- Pr4O4(AsO4)Br [P42/m, No. 84]: r2SCAN hole mass (in the ab plane) 3.3 m_e
- NaLiMnCl4 [Imma, No. 74]: r2SCAN+U hole mass (along a) 12 m_e, hole mass (along b) 14 m_e
- AgMgF6 [P-31c, No. 163]: r2SCAN hole mass (in the ab plane) 22 m_e, hole mass (along c) 39 m_e
- GdTa7O19 [P-6c2, No. 188]: r2SCAN hole mass (in the ab plane) 11 m_e, hole mass (along c) 8.4 m_e